Q: What does r²SCAN ΔSCF give for a Zn atom (neighbours O at 1.85, 1.93, 2.06 and 2.16 Å; nearest metal In at 2.98 Å; 2.73 Å from the defect) at interstitial H (charge +1; as a hydroxyl; nearest metals Zn at 2.6 Å, Zn at 2.6 Å, Zn at 2.7 Å, In at 2.9 Å and Ga at 3.1 Å) in amorphous phase of InGaZnO₄ (270 K/ps quench) (remark: not checked against measurements; a learned potential made the glass; without the cell's charged background, about 0.2 eV higher per unit of positive charge)?
A: The XPS chemical shift ΔE_b of the Zn 2p level relative to its mean in the defect-free film is 0.23 eV.

Task: estimate the LAK ΔSCF on r²SCAN geometries result for a Zn atom (neighbours O at 1.89, 1.92 and 1.94 Å; H at 1.75 Å; nearest metal Ga at 2.92 Å; 1.75 Å from the defect) at an O vacancy holding one H (charge +1; as H on metal; the missing O was bonded to 2 In and 2 Zn; nearest metals Zn at 1.9 Å, In at 2.1 Å, In at 2.5 Å, Zn at 3.0 Å and Ga at 3.4 Å) in amorphous multicomponent oxide with In, Ga and Zn cations in a mole ratio of 1:1:2 (remark: not checked against measurements; a learned potential made the glass; without the cell's charged background, about 0.2 eV higher per unit of positive charge).
Answer: XPS chemical shift ΔE_b of the Zn 2p level relative to its mean in the defect-free film -0.38 eV

Q: What does LAK ΔSCF on r²SCAN geometries give for a Zn atom (with a share of the trapped electrons; neighbours O at 1.97, 1.98 and 2.12 Å; nearest metal Ga at 2.33 Å; 3.91 Å from the defect) at interstitial H (charge -1; as a hydroxyl; nearest metals In at 2.6 Å, In at 2.6 Å, In at 3.2 Å, Ga at 3.3 Å and Zn at 3.7 Å) in amorphous multicomponent oxide with In, Ga and Zn cations in a mole ratio of 3:1:1 (remark: not checked against measurements; a learned potential made the glass; metals trap two of the electrons, and in HSE06 such forms are almost never as stable as charge +1; without the cell's charged background, about 0.2 eV higher per unit of positive charge)?
A: The XPS chemical shift ΔE_b of the Zn 2p level relative to its mean in the defect-free film is -0.15 eV.

Q: What does HSE06 ΔSCF on r²SCAN geometries give for a Zn atom (neighbours O at 1.96, 1.98, 2.01 and 2.05 Å; nearest metal Zn at 3.05 Å; 2.05 Å from the defect) at an O vacancy (charge +2; the missing O was bonded to 1 Ga and 3 Zn; nearest metals Zn at 2.1 Å, Zn at 2.4 Å, Ga at 2.5 Å, Ga at 2.9 Å and Zn at 3.2 Å) in amorphous In-Ga-Zn oxide (In:Ga:Zn = 1:3:6) (remark: not checked against measurements; a learned potential made the glass; the structure isn't a minimum in HSE06; includes a lasting rearrangement of the glass; without the cell's charged background, about 0.2 eV higher per unit of positive charge)?
A: The XPS chemical shift ΔE_b of the Zn 2p level relative to its mean in the defect-free film is 0.13 eV.

Q: What does LAK ΔSCF on r²SCAN geometries give for a Zn atom (neighbours O at 1.92, 1.95, 1.98 and 2.02 Å; nearest metal Zn at 2.88 Å) in amorphous multicomponent oxide with In, Ga and Zn cations in a mole ratio of 1:3:2 (pristine structure from quench run 3) (remark: not checked against measurements; a learned potential made the glass)?
A: The XPS chemical shift ΔE_b of the Zn 2p level relative to its mean in the defect-free film is -0.07 eV.

Q: What does HSE06 ΔSCF on r²SCAN geometries give for a Zn atom (neighbours O at 1.97, 1.98 and 2.02 Å; H at 1.63 Å; nearest metal Zn at 2.63 Å; 1.63 Å from the defect) at an O vacancy holding two H (charge 0; as two H on metals; the missing O was bonded to 1 In and 3 Zn; nearest metals Zn at 1.9 Å, Zn at 2.1 Å, Zn at 2.3 Å, In at 2.6 Å and Zn at 3.1 Å) in amorphous In-Ga-Zn oxide (In:Ga:Zn = 1:1:4) (remark: not checked against measurements; a learned potential made the glass)?
A: The XPS chemical shift ΔE_b of the Zn 2p level relative to its mean in the defect-free film is 0.30 eV.

Q: What does PBEsol ΔSCF on r²SCAN geometries give for the S_O-Liᵢ associate in zincite (zinc monoxide) (charge +1, atom: Zn with 3 O at 1.90 to 2.03 Å, 1 S at 2.27 Å and 1 Li at 2.45 Å, 2.3 Å from the defect) (remark: such values missed their lab check, which had only other elements)?
A: The E_B(Zn 2p) − E_B(Zn 2p, perfect crystal) is 0.83 eV.

Task: estimate the HSE06 ΔSCF on r²SCAN geometries result for a Zn atom (with a share of the trapped electrons; neighbours O at 1.97, 1.99 and 2.14 Å; nearest metal Zn at 2.54 Å; 1.82 Å from the defect) at an O vacancy (charge 0; the missing O was bonded to 1 In and 3 Zn; nearest metals Zn at 1.4 Å, Zn at 1.8 Å, In at 2.0 Å, Zn at 2.5 Å and Zn at 3.1 Å) in amorphous ternary oxide containing indium and zinc in a mole ratio of 1 to 3 (remark: not checked against measurements; a learned potential made the glass; the structure isn't a minimum in HSE06).
Answer: XPS chemical shift ΔE_b of the Zn 2p level relative to its mean in the defect-free film -0.03 eV

Q: What does HSE06 ΔSCF on r²SCAN geometries give for a Zn atom (neighbours O at 1.92, 1.95 and 1.99 Å; H at 1.71 Å; nearest metal In at 3.21 Å; 1.71 Å from the defect) at interstitial H (charge -1; as H on metal; nearest metals Zn at 1.7 Å, In at 1.9 Å, In at 2.9 Å, Zn at 3.1 Å and In at 3.5 Å) in amorphous multicomponent oxide with In, Ga and Zn cations in a mole ratio of 5:1:3 (remark: not checked against measurements; a learned potential made the glass; usually not the lowest form at this charge; includes a lasting rearrangement of the glass; without the cell's charged background, about 0.2 eV higher per unit of positive charge)?
A: The XPS chemical shift ΔE_b of the Zn 2p level relative to its mean in the defect-free film is -0.10 eV.

Q: What does r²SCAN ΔSCF give for a Zn atom (neighbours O at 1.92, 1.97 and 1.98 Å; H at 1.68 Å; nearest metal Ga at 3.04 Å; 1.68 Å from the defect) at interstitial H (charge -1; as H on metal; nearest metals Zn at 1.7 Å, In at 2.0 Å, In at 2.6 Å, Zn at 3.0 Å and Ga at 3.1 Å) in amorphous In-Ga-Zn oxide (In:Ga:Zn = 1:2:1) (remark: not checked against measurements; a learned potential made the glass; usually not the lowest form at this charge; without the cell's charged background, about 0.2 eV higher per unit of positive charge)?
A: The XPS chemical shift ΔE_b of the Zn 2p level relative to its mean in the defect-free film is 0.08 eV.

Q: What does HSE06 ΔSCF on r²SCAN geometries give for a Zn atom (neighbours O at 2.00, 2.00, 2.02, 2.05 and 2.44 Å; nearest metal Zn at 2.90 Å; 2.25 Å from the defect) at an O vacancy (charge +2; the missing O was bonded to 2 In and 2 Zn; nearest metals Zn at 2.3 Å, In at 2.4 Å, Zn at 2.5 Å, In at 2.6 Å and Zn at 3.0 Å) in amorphous multicomponent oxide with In, Ga and Zn cations in a mole ratio of 5:1:6 (remark: not checked against measurements; a learned potential made the glass; without the cell's charged background, about 0.2 eV higher per unit of positive charge)?
A: The XPS chemical shift ΔE_b of the Zn 2p level relative to its mean in the defect-free film is 0.42 eV.

Q: What does r²SCAN ΔSCF give for a Zn atom (neighbours O at 1.92 and 1.93 Å; H at 1.64 and 1.65 Å; nearest metal In at 2.85 Å; 1.54 Å from the defect) at an O vacancy holding two H (charge 0; as two H on metals; the missing O was bonded to 1 In, 1 Ga and 1 Zn; nearest metals Zn at 1.5 Å, Ga at 2.0 Å, In at 2.2 Å, Ga at 2.8 Å and Zn at 3.7 Å) in amorphous In-Ga-Zn oxide (In:Ga:Zn = 2:1:1) (remark: not checked against measurements; a learned potential made the glass)?
A: The XPS chemical shift ΔE_b of the Zn 2p level relative to its mean in the defect-free film is 0.38 eV.

Task: estimate the HSE06 ΔSCF result for a Zn atom (bonded to 4 O at 1.87 to 2.26 Å; 2.3 Å from the defect's centre; 0.8 Å into the amorphous InGa3Zn2O8 from the interface) at a Ga vacancy with added 2 H (charge -1; 2.4 Å into the amorphous InGa3Zn2O8 from the interface) in a stack of amorphous InGa₃Zn₂O₈ capped with amorphous Al₂O₃ (remark: atoms' shifts narrowly missed their lab check; one small model of the interface; includes a wider rearrangement of the stack).
Answer: zinc 2p binding energy minus its average over the interior of the amorphous InGa₃Zn₂O₈ lacking the defect 0.05 eV

Q: What does LAK ΔSCF on r²SCAN geometries give for a Zn atom (neighbours O at 1.89, 1.93 and 1.99 Å; H at 1.66 Å; nearest metal Zn at 2.95 Å; 1.66 Å from the defect) at interstitial H (charge -1; as H on metal; nearest metals Zn at 1.7 Å, In at 1.9 Å, Zn at 2.5 Å, Zn at 3.2 Å and In at 3.3 Å) in amorphous ternary oxide containing indium and zinc in a mole ratio of 1 to 1 (remark: not checked against measurements; a learned potential made the glass; usually not the lowest form at this charge; without the cell's charged background, about 0.2 eV higher per unit of positive charge)?
A: The XPS chemical shift ΔE_b of the Zn 2p level relative to its mean in the defect-free film is -0.31 eV.

Q: What does LAK ΔSCF on r²SCAN geometries give for a Zn atom (neighbours O at 1.89, 1.95 and 1.99 Å; H at 1.66 Å; nearest metal Zn at 3.10 Å; 1.66 Å from the defect) at an O vacancy holding two H (charge 0; as two H on metals; the missing O was bonded to 4 Zn; nearest metals Zn at 1.7 Å, Zn at 1.8 Å, Zn at 2.8 Å, Zn at 2.9 Å and Zn at 3.7 Å) in amorphous ternary oxide containing gallium and zinc in a mole ratio of 1 to 5 (remark: not checked against measurements; a learned potential made the glass)?
A: The XPS chemical shift ΔE_b of the Zn 2p level relative to its mean in the defect-free film is -0.11 eV.

Q: What does HSE06 ΔSCF on r²SCAN geometries give for a Zn atom (neighbours O at 1.98, 2.06, 2.09 and 2.19 Å; H at 1.81 Å; nearest metal In at 3.15 Å; 1.81 Å from the defect) at interstitial H (charge -1; as H on metal; nearest metals Zn at 1.8 Å, In at 1.9 Å, Ga at 2.9 Å, Zn at 3.1 Å and In at 3.1 Å) in amorphous multicomponent oxide with In, Ga and Zn cations in a mole ratio of 3:2:1 (remark: not checked against measurements; a learned potential made the glass; usually not the lowest form at this charge; without the cell's charged background, about 0.2 eV higher per unit of positive charge)?
A: The XPS chemical shift ΔE_b of the Zn 2p level relative to its mean in the defect-free film is -0.16 eV.

Task: estimate the r²SCAN ΔSCF result for a Zn atom (with a share of the trapped electrons; neighbours O at 1.99, 2.06 and 2.14 Å; nearest metal Zn at 2.50 Å; 1.78 Å from the defect) at an O vacancy (charge 0; the missing O was bonded to 1 In, 1 Ga and 2 Zn; nearest metals Zn at 1.6 Å, Ga at 1.8 Å, Zn at 1.8 Å, In at 2.9 Å and Zn at 3.4 Å) in amorphous multicomponent oxide with In, Ga and Zn cations in a mole ratio of 2:1:2 (remark: not checked against measurements; a learned potential made the glass).
Answer: XPS chemical shift ΔE_b of the Zn 2p level relative to its mean in the defect-free film 0.06 eV

Q: What does r²SCAN ΔSCF give for the metal atom (of those within 4 Å) whose 1s level changes most at interstitial H (charge +1) in amorphous ternary oxide containing indium and zinc in a mole ratio of 1 to 5 (remark: not checked against measurements; a learned potential made the glass; without the cell's charged background, about 0.2 eV higher per unit of positive charge; most sites include a lasting rearrangement of the glass)?
A: The Zn 2p XPS binding-energy shift from the element's average in the defect-free film (mean over 7 Zn-occupied sites) is 0.15 eV, the Zn 2p BE shift vs. the defect-free film's Zn mean (lowest of 7 Zn sites) is -0.09 eV and the Zn 2p core-level binding energy shift relative to the Zn average in the defect-free film (maximum over 7 sites where the atom is Zn) is 0.55 eV.

Q: What does r²SCAN ΔSCF give for a Zn atom (with a share of the trapped electrons; neighbours O at 1.93, 1.98 and 2.01 Å; nearest metal In at 2.77 Å; 2.1 Å from the defect) at an O vacancy (charge 0; the missing O was bonded to 3 In and 1 Zn; nearest metals In at 1.2 Å, Zn at 2.1 Å, In at 2.3 Å, In at 3.1 Å and In at 3.2 Å) in amorphous ternary oxide containing indium and zinc in a mole ratio of 1 to 2 (remark: not checked against measurements; a learned potential made the glass; the structure isn't a minimum in HSE06)?
A: The XPS chemical shift ΔE_b of the Zn 2p level relative to its mean in the defect-free film is -0.11 eV.

Task: estimate the PBEsol ΔSCF on HSE06 geometries result for a Zn atom (bonded to 3 O at 1.86 to 1.92 Å; 1.8 Å from the defect's centre; at the interface) at an O vacancy with added 2 H (charge +4; 0.3 Å into the amorphous InGaZn4O7 from the interface) in a stack of amorphous Al2O3 on amorphous InGaZn4O7 (remark: atoms' shifts narrowly missed their lab check; one small model of the interface; includes a wider rearrangement of the stack; atoms move off their sites; the passivant doesn't stay bonded at the defect).
Answer: zinc 2p binding energy minus its average over the interior of the amorphous InGaZn₄O₇ lacking the defect 1.69 eV, Zn 2p initial-state shift with respect to the average binding energy in the interior of the amorphous InGaZn₄O₇ without the defect 1.56 eV and final-state relaxation component of the zinc 2p photoemission shift from the average line inside the amorphous InGaZn₄O₇ before the defect is introduced 0.13 eV

Task: estimate the r²SCAN ΔSCF result for a Zn atom (neighbours O at 1.94, 1.97, 2.03 and 2.15 Å; nearest metal Zn at 2.72 Å; 3.2 Å from the defect) at an O vacancy (charge +2; the missing O was bonded to 4 Zn; nearest metals Zn at 2.2 Å, Zn at 2.6 Å, Zn at 3.0 Å, Ga at 3.1 Å and Zn at 3.2 Å) in amorphous ternary oxide containing gallium and zinc in a mole ratio of 1 to 2 (remark: not checked against measurements; a learned potential made the glass; without the cell's charged background, about 0.2 eV higher per unit of positive charge).
Answer: XPS chemical shift ΔE_b of the Zn 2p level relative to its mean in the defect-free film 0.17 eV